Computed values

We ran DFT (LDA) on Cu2ZnSnS4 (space group I-42m) (+3% uniaxial strain along [100]) and found that its strain energy is 3.023 meV atom⁻¹ and its axial stress under uniaxial loading (tensile positive) is 1.765 GPa. We ran N12 on YScAlN3 (space group P3m1) (+1.6% uniaxial strain along [1-100]) and found that its strain energy is 2.236 meV atom⁻¹ and its axial stress under uniaxial loading (tensile positive) is 4.173 GPa. We ran PET-OMAD-S (machine-learned potential) on KYS2 (space group R-3m) (+1% biaxial strain in the (11-20) plane) and found that its strain energy is 1.444 meV atom⁻¹ and its half-trace of the in-plane stress tensor (compression negative) is 0.923 GPa. When GeO2 (space group Ima2) (-2% uniaxial strain along [100]) is calculated with DFT-r2SCAN, the strain energy is 1.043 meV atom⁻¹ and the axial stress under uniaxial loading (tensile positive) is -0.806 GPa. When Y2CrN (space group R-3m) (+3% equibiaxial strain in (0001), other strain components zero) is calculated with SevenNet-l3i5 (machine-learned potential), the strain energy is 14.91 meV atom⁻¹ and the half-trace of the in-plane stress tensor (compression negative) is 3.742 GPa. When Pb5SnS5Se (space group P3m1) (+3.6% biaxial strain in the (0001) plane) is calculated with AM05, the strain energy is 16.02 meV atom⁻¹ and the half-trace of the in-plane stress tensor (compression negative) is 2.660 GPa. When ScPdCuGe2 (space group I-4m2) (-1.2% (001) biaxial strain) is calculated with SevenNet-l3i5 (machine-learned potential), the strain energy is 1.770 meV atom⁻¹ and the half-trace of the in-plane stress tensor (compression negative) is -1.452 GPa. We ran DFT-r2SCAN on K3TaSeTe3 (space group R3m) (+2.4% axial strain along [1-100] at fixed cross-section) and found that its strain energy is 1.261 meV atom⁻¹ and its axial stress under uniaxial loading (tensile positive) is 0.430 GPa. When Sr2Li2HfSe5 (space group C2/m) (-1.5% biaxial strain in the (001) plane, other dimensions held) is calculated with PET-OMAD-S (machine-learned potential), the strain energy is 3.870 meV atom⁻¹ and the half-trace of the in-plane stress tensor (compression negative) is -1.822 GPa. When YNbSe4 (space group C2/c) (+2% (010) biaxial strain) is calculated with DFT-r2SCAN, the strain energy is 7.706 meV atom⁻¹ and the half-trace of the in-plane stress tensor (compression negative) is 2.439 GPa. We ran DFT-PBEsol on AlP (space group P42/mnm) (-3% (100) biaxial strain) and found that its strain energy is 10.91 meV atom⁻¹ and its half-trace of the in-plane stress tensor (compression negative) is -2.623 GPa. When zinc-blende MgTe ([001] axis strained uniaxially by -2.4%) is calculated with DFT (LDA), the strain energy is 1.133 meV atom⁻¹ and the axial stress under uniaxial loading (tensile positive) is -0.444 GPa. When Ba2ScO3 (space group Immm) ([001] axis strained uniaxially by +0.75%) is calculated with MACE-MPA-0 (machine-learned potential), the strain energy is 0.324 meV atom⁻¹ and the axial stress under uniaxial loading (tensile positive) is 0.720 GPa. We ran MACE-MPA-0 (machine-learned potential) on NaO2Cl (space group C2/c) (+1% uniaxial strain along [001], other dimensions held) and found that its strain energy is 0.226 meV atom⁻¹ and its axial stress under uniaxial loading (tensile positive) is 0.456 GPa. We ran MACE-MPA-0 (machine-learned potential) on CoSi (space group Pnma) (+2.4% equibiaxial strain in (001), other strain components zero) and found that its strain energy is 16.42 meV atom⁻¹ and its half-trace of the in-plane stress tensor (compression negative) is 8.883 GPa. We ran DFT-PBEsol on CaBi2SnO6 (space group R3) ([11-20] axis strained uniaxially by -0.5%) and found that its strain energy is 0.090 meV atom⁻¹ and its axial stress under uniaxial loading (tensile positive) is -0.390 GPa. When ferroelectric LiNbO3 (-1% (11-20) biaxial strain) is calculated with PET-OMat-S (machine-learned potential), the strain energy is 1.630 meV atom⁻¹ and the half-trace of the in-plane stress tensor (compression negative) is -2.321 GPa. When ilmenite-type ZnGeO3 (space group R-3) (-1.2% biaxial strain in the (0001) plane) is calculated with PET-OMat-S (machine-learned potential), the strain energy is 3.889 meV atom⁻¹ and the half-trace of the in-plane stress tensor (compression negative) is -5.124 GPa. We ran DFT-PBEsol on GaAlP2 (space group P-4m2) (-2.4% equibiaxial strain in (110), other strain components zero) and found that its strain energy is 15.31 meV atom⁻¹ and its half-trace of the in-plane stress tensor (compression negative) is -5.171 GPa. We ran SevenNet-0+D3(BJ) (machine-learned potential) on Rb2LiRhBr6 (space group P-3m1) ([11-20] axis strained uniaxially by +1%) and found that its strain energy is 0.159 meV atom⁻¹ and its axial stress under uniaxial loading (tensile positive) is 0.171 GPa. We ran optPBE-vdW on Ca2InSbO6 (space group C2/m) (+0.8% biaxial strain in the (100) plane) and found that its strain energy is 1.274 meV atom⁻¹ and its half-trace of the in-plane stress tensor (compression negative) is 2.134 GPa. When Na3Li3TePo2 (space group Imm2) (+2.25% uniaxial strain along [001], other dimensions held) is calculated with DFT-PBEsol, the strain energy is 1.602 meV atom⁻¹ and the axial stress under uniaxial loading (tensile positive) is 0.780 GPa. When zinc-blende InP (space group F-43m) (-2.25% (110) biaxial strain) is calculated with PET-MAD-S 1.6 (machine-learned potential), the strain energy is 10.16 meV atom⁻¹ and the half-trace of the in-plane stress tensor (compression negative) is -2.876 GPa. When Sr2Sb2O2S3 (space group C2/m) (+1.2% (001) biaxial strain) is calculated with BEEF-vdW, the strain energy is 1.861 meV atom⁻¹ and the half-trace of the in-plane stress tensor (compression negative) is 1.148 GPa. When RbSc2Cl7 (space group Cmmm) (+3% biaxial strain in the (001) plane, other dimensions held) is calculated with r²SCAN+D3(BJ), the strain energy is 14.68 meV atom⁻¹ and the half-trace of the in-plane stress tensor (compression negative) is 2.787 GPa. We ran MACE-MPA-0 (machine-learned potential) on Mg3Hf2TiIr3Al3 (space group Imm2) (-0.75% (001) biaxial strain) and found that its strain energy is 0.554 meV atom⁻¹ and its half-trace of the in-plane stress tensor (compression negative) is -0.740 GPa. We ran r²SCAN+rVV10 on SnBi4S7 (space group P-3m1) ([11-20] axis strained uniaxially by -2.4%) and found that its strain energy is 3.525 meV atom⁻¹ and its axial stress under uniaxial loading (tensile positive) is -1.809 GPa. When half-Heusler ZrCoAs (-1.2% (001) biaxial strain) is calculated with PET-OMat-S (machine-learned potential), the strain energy is 4.486 meV atom⁻¹ and the half-trace of the in-plane stress tensor (compression negative) is -3.694 GPa. We ran PET-MAD-S 1.6 (machine-learned potential) on chalcopyrite CuInS2 (-1% (100) biaxial strain) and found that its strain energy is 0.677 meV atom⁻¹ and its half-trace of the in-plane stress tensor (compression negative) is -0.568 GPa. When TeO3 (space group R-3c) (-1.6% biaxial strain in the (10-10) plane) is calculated with PET-MAD-S 1.6 (machine-learned potential), the strain energy is 5.492 meV atom⁻¹ and the half-trace of the in-plane stress tensor (compression negative) is -4.819 GPa. When HfTi2S6 (space group P-31m) (-1.5% (0001) biaxial strain) is calculated with rVV10, the strain energy is 4.957 meV atom⁻¹ and the half-trace of the in-plane stress tensor (compression negative) is -2.632 GPa. When Ti2Ag (space group I4/mmm) ([100] axis strained uniaxially by +2%) is calculated with MACE-MPA-0 (machine-learned potential), the strain energy is 2.947 meV atom⁻¹ and the axial stress under uniaxial loading (tensile positive) is 2.665 GPa.